First-principles data

Within LDA, the (101) surface of Cu2ZnBr4 in I-42m (14.9 Å film) is found to have an electron affinity χ of 3.87 eV.
C1 Fe2 La1 Si2 Y1 in Cm, monoclinic was studied in HISS, where its density of states within about 0.4 eV of the Fermi energy equals 0.265 states/eV per atom and its excess enthalpy over a mechanical mixture of C2/m Y₂Fe₂CSi₂ and C2/m La₂Fe₂CSi₂ equals 29.60 meV/atom.
Within LDA, the (0001) surface plane of Bi2 S3 in R3̄c, rhombohedral (12.4 Å film) is found to have an electron affinity χ of 3.93 eV.
Within r2SCAN+D3(BJ)-ATM, Hf1 O4 Zr1 in I4₁md, tetragonal is found to have an enthalpy of formation of -3.78 eV atom⁻¹.